Computed values

## solid Mn2(C8H6)(CO)6 (C8H6 has SMILES C1=CC2=CC=CC2=C1), molecular solid, P1̄, 1 f.u. per primitive cell
rev-vdW-DF2 results
⟨Mn–C⟩: 2.023 Å
shortest intermolecular O···H distance: 2.47 Å
shortest intermolecular O···C distance: 3.09 Å
shortest intermolecular C···H distance: 2.99 Å
shortest intermolecular Mn···O distance: 4.21 Å